First-principles data

Calculations on the reaction Ru(CH3C(CH)C(CH2)CH3)(CO)3* → Ru(CO)3* + CH3C(CH)C(CH2)CH3* on Ru/Si-terminated CsCl-type RuSi(110) with RPBE//rev-vdW-DF2 (remark: this method puts whole depositions too far uphill) yield a surface reaction energy ΔE, each adsorbate in its own cell of -0.46 eV. With r2SCAN, we obtain for a germanium-on-zirconium substitution in baddeleyite (zirconia) (in its lowest form at each charge) (remark: not checked against measurements) a V_rel (q = 0) of -3.0 Å3, a rate of change of formation energy with (001) in-plane biaxial tensile strain at charge 0 of 191 meV/% and a dE_f/dε (uniaxial stress ∥ [100], tensile ε > 0, q = 0) of 22 meV/%.